CaLaCo4 in F-43m, neutral Ca vacancy, 24-atom cell, from the pure elements by r2SCAN+rVV10 → E_f 0.2 eV
PdNi2Ag3In9 in P3m1, neutral Ni vacancy (next to 3 Ag and 8 In), relative to the pure elements, supercell of 45 atoms by BEEF-vdW (remark: doubtful: it includes the strain energy of another functional's geometry) → E_f 0.4 eV
Rb2CrH5 in P4/mmm, neutral H vacancy (2-fold site), relative to the pure elements, supercell of 32 atoms by HSE06 hybrid DFT (remark: not the ground state; doubtful: it includes the strain energy of another functional's geometry) → E_f 0.8 eV
Ti3InN2 in P63/mmc, neutral Ti vacancy (6-fold site), 48-atom cell, from the pure elements by r2SCAN+D3(BJ) → E_f 3.5 eV
Al2PAs in P-4m2, neutral As vacancy, relative to the pure elements, supercell of 32 atoms by MACE-MPA-0 (machine-learned potential) → E_f 3.3 eV
Hg2Zn3Se5 in Cm, neutral Hg-on-Se antisite (site 2 of 3), 30-atom cell, from the pure elements by r2SCAN meta-GGA → E_f 2.4 eV
Ti2Pt2SSe7 in P3m1, neutral Pt vacancy (site 2 of 2), relative to the pure elements, supercell of 36 atoms by mBEEF (remark: doubtful: it includes the strain energy of another functional's geometry) → E_f 3.4 eV
Y3O4Cl in Cmcm, neutral O vacancy (site 1 of 3), relative to the pure elements, supercell of 32 atoms by MACE-MPA-0 (machine-learned potential) → E_f 6.3 eV
KCrS2 in R3m, neutral O interstitial, relative to the pure elements, supercell of 28 atoms by DFT (PBEsol) → E_f -1.3 eV
Sc5BiSe4 in Immm, neutral Sc vacancy (site 3 of 3), 30-atom cell, from the pure elements by r2SCAN+SOC (remark: doubtful: it includes the strain energy of another functional's geometry) → E_f 0.4 eV
Cu2Ge in P4/nmm, neutral Ge self-interstitial, supercell size: 24 atoms, chemical potential limit: Cu-rich by BEEF-vdW (remark: doubtful: it includes the strain energy of another functional's geometry) → E_f 1.7 eV
Sc2In3GaN6 in Pm, neutral N vacancy (next to 5 In and 1 Sc), relative to the pure elements, supercell of 24 atoms by PET-OMat-S (machine-learned potential) → E_f 1.3 eV
CdHg6Te7 in R3m, neutral Te vacancy (site 2 of 7), relative to the pure elements, supercell of 42 atoms by HSE06 hybrid DFT (remark: doubtful: it includes the strain energy of another functional's geometry) → E_f 1.5 eV
Mg3Sc4Ru in P4/mmm, neutral Ar interstitial, relative to the pure elements, supercell of 32 atoms by MACE-MPA-0 (machine-learned potential) → E_f -0.4 eV
Ti3SiO8 in Cm, neutral Ti vacancy (5-fold site), relative to the pure elements, supercell of 36 atoms by DFT (PBEsol) (remark: doubtful) → E_f 14.9 eV
ZrTiTe4 in P2/m, neutral Ti vacancy, relative to the pure elements, supercell of 48 atoms by mBEEF (remark: doubtful: it includes the strain energy of another functional's geometry) → E_f 4.0 eV